Formula & Space group & Method & Result \\
\hline
SrCo2As2O8 & P-1 & r2SCAN+U & mh* along b 44 m₀ \\
TiO5Se & Pnma & r2SCAN & mh* along b 0.73 m₀; hole effective mass along c 12 m₀; hole mass along the a-axis 22 m₀ \\
HoNd2Li3S6 & C2/m & r2SCAN & effective hole mass along the ab-plane normal 0.45 m₀; mh* along b 2.3 m₀; hole mass along the a-axis 2.4 m₀ \\
BaYMnTe4 & P21/m & r2SCAN+rVV10 & mh* along b 0.050 m₀; mh at 11° to the (100) plane normal 5.1 m₀; effective hole mass along a direction tilted 11° from the c axis 12 m₀ \\